First-principles data

Calculations on ordered Ba₁.₅Sr₀.₅NiH₄ (Amm2, #38) with HSE06 yield an excess enthalpy over a mechanical mixture of I4/mmm Sr₂NiH₄ and I4/mmm Ba₂NiH₄ of 5.707 meV atom⁻¹.